compound & symmetry & functional & result \\
\hline
ordered GaTe$_{0.5}$Se$_{0.5}$ & P4/mmm & r2SCAN & ΔE$_f$ 0.07 eV per atom \\
Be2Cd2SeTe3 & R3m & PBE & density ρ 5.301 g/cm3; average nearest-neighbour interatomic distance 2.481 angstrom; lattice constant a 4.249 angstrom; cell length c 42.35 angstrom; mean bond length between the Be site and its 4 nearest neighbours 2.502 angstrom \\